Simulation summary

When ytterbium hexaboride (YbB6) in Pm-3m is calculated with optB88-vdW, the formation energy from the elements is -0.43 eV per atom.
When stannite copper cobalt tin sulfide is calculated with MS2, the formation energy from the elements is -0.34 eV per atom.
We ran PBE+D3 on linnaeite (tricobalt tetrasulfide) (remark: D3 may have made this false) and found that its formation energy from the elements is -0.55 eV per atom. In experiments on it, the formation enthalpy is -359.2 kJ/mol (298 K).
When Cs2CdGe3S8 in P2_12_12_1 is calculated with GGA-PBE, the formation energy from the elements is -0.71 eV per atom.